cubic Y2O3 [Ia-3], Al on Y's site next to Zr on Y's site, charge -1, on the Y site with 6 O at 2.25 to 2.33 Å, atom: Zr with 6 O at 2.01 to 2.23 Å, part of the defect; r²SCAN ΔSCF (remark: such values missed their lab check, which had only other elements); initial-state contribution to the Zr 3d core-level shift relative to substitutional Zr on the Y site in charge state +1 -0.62 eV
monoclinic ZrO2 [P21/c], Cl on O's site next to Ge on Zr's site, charge -1, on the O site with 3 Zr at 2.05 to 2.16 Å, atom: Zr with 6 O at 2.07 to 2.22 Å and 1 Cl at 2.40 Å, 2.4 Å from the defect; r²SCAN ΔSCF (remark: such values missed their lab check, which had only other elements); Zr 3d initial-state CLS vs. defect-free bulk -0.14 eV